Simulation summary

Compound; Space group; Case; Theory; Mean density of states in a window of roughly ±0.4 eV centred on EF [states/eV per atom]
La8RuIrPt2; P2/m; neutral Ir antisite on the Pt site, 24-atom supercell; TASK; 0.820